| Formula | Symmetry | Case | Method | Remark | Result |
|---|---|---|---|---|---|
| amorphous InGaZnO4 (cooled at 270 K/ps) | - | In atom (with a share of the trapped electrons; neighbours O at 2.16, 2.22, 2.23 and 2.34 Å; nearest metal Zn at 2.61 Å; 1.88 Å from the defect) at an O vacancy holding one H (charge -1; as H on metal; the missing O was bonded to 2 In and 1 Ga; nearest metals Zn at 1.5 Å, In at 1.9 Å, Zn at 2.1 Å, Zn at 2.6 Å and Ga at 3.0 Å) | HSE06 ΔSCF on r²SCAN geometries | not checked against measurements; a learned potential made the glass; metals trap two of the electrons, and in HSE06 such forms are almost never as stable as charge +1; includes a lasting rearrangement of the glass; without the cell's charged background, about 0.2 eV higher per unit of positive charge | In 3d chemical shift in binding energy, referenced to the average of all In sites in the defect-free film -0.13 eV |
| a-InGaZnO (In:Ga:Zn = 2:2:1) | - | O atom (bonded to 3 Ga at 1.87 to 1.91 Å), defect-free, melt-quenched sample 8 | LAK on r²SCAN geometries | such values missed their lab check; a learned potential made the glass | ¹⁷O QCC (C_Q) 4.90 MHz |
| non-crystalline SiO₂ with 4.1 surface OH groups per square nanometer | - | reaction O-[C3H9Si]* + SiH2(NEt2)2 → O-SiH2(NEt2)* + [C3H9Si]NEt2 (SiH2(NEt2)2 = bis(diethylamino)silane) at a full inhibitor layer of (dimethylamino)trimethylsilane (bound by SiMe3(NMe2) + H* → SiC3H9* + C2H7N; 2.8 per nm²), less one molecule per cell,, 1.45 nm² surface unit cell | rev-vdW-DF2//r²SCAN+rVV10 | not checked against measurements; one patch of a glass that a learned potential made; the slab has a lower form | energy change of reaction from isolated reactants to adsorbed products 0.37 eV; E(separated products) − E(separated reactants) 0.10 eV |
| *MoO₂Br₂ + *SiI₃ → *MoO₂Br + *SiBrI₃ on Si-terminated tetragonal-phase MoSi₂(112) | - | - | harmonic transition-state theory on optB88-vdW//rev-vdW-DF2 | the same calculation in rev-vdW-DF2 missed its lab check on barriers; further bonds break past the saddle | log10 of the forward rate coefficient in s⁻¹ per surface site at 200 °C, for unit coverages of the reactants 7.1; log10 of the forward rate coefficient in s⁻¹ per surface site at 300 °C, for unit coverages of the reactants 8.2; log10 of the forward rate coefficient in s⁻¹ per surface site at 400 °C, for unit coverages of the reactants 9.0 |
| aqueous oxidation of the Si-Si bond of Si(SiH3)(NH2)(OH)-SiH3 (a cluster model of silicon with nitrogen) by H2O2 | - | explicit solvation by 3 extra waters, 1 molar etchant, oxidation in more than one elementary step | PBE0-D3(BJ)/SMD//B3LYP-D4 | this method missed its lab check | free energy of the pre-reaction complex with respect to the isolated reactants at 25 °C 23.3 kJ mol⁻¹; free energy of activation from the separated reactants to the first transition state at 25 °C (Si–O bond formation with 4 hydrogen transfers) 55.6 kJ mol⁻¹; ΔG(INT) vs. separated reactants (adduct, 25 °C) -7.1 kJ mol⁻¹; TS2 free energy relative to the sum of the isolated reactants (Si-O forms as Si-Si and O-O break with H transfer, T = 25 °C) 36.3 kJ mol⁻¹; ΔG(separated reactants → product complex) at 25 °C -511.9 kJ mol⁻¹ |
| cubic intermetallic Al₃Sc | Pm3̄m, no. 221 | In-for-Al substitution (In_Al) | DFT-r2SCAN | - | point-defect relaxation volume from a 216-site supercell calculation 7.2 Å^3; shortest defect–Sc distance 2.93 Å; net atomic charge of the In defect atom from Bader analysis -1.02 e |
| wurtzite ZnO | P63mc | Na on Zn's site, charge -1, no free-carrier scattering, averaged over directions | PBEsol (partly with r²SCAN force constants) + T-matrix and Boltzmann transport | the same calculation in r2SCAN missed its lab check on dopants that give free carriers; the defect's scattering is probably a little low | 300 K lattice thermal conductivity at a defect density of 1E17 cm-3 46.4 W/m·K; lattice component of the thermal conductivity at 300 K with 1 × 10¹⁸ defects per cm³ 46.3 W/m·K; phonon contribution to the thermal conductivity at 300 K with 1 × 10¹⁹ defects per cm³ 45.4 W/m·K; lattice contribution to the thermal conductivity at 300 K with 1 × 10²⁰ defects per cm³ 38.6 W/m·K; lattice thermal conductivity at 300 K for a defect concentration of 1 × 10²¹ cm⁻³ 19.5 W/m·K |
| monoclinic hafnium zirconium oxide HfZrO₄ | P2₁, no. 4 | Cr-for-Hf substitution (Cr_Hf), atomically ordered alloy | DFT-HSE06 | this method missed its lab check on levels | no-phonon line energy for electron trapping by the defect in charge state 0 4.09 eV; Franck–Condon relaxation energy on electron trapping by the 0 charge state 1.31 eV; mean phonon energy of the q → q − 1 electron-capture transition with q = 0 75 meV; Huang–Rhys factor S (lower bound, electron capture, q = 0) 17.4; classical ΔE_b for nonradiative electron capture at charge 0 1.48 eV; free-to-bound emission peak (radiative electron capture, initial q = 0) 2.78 eV |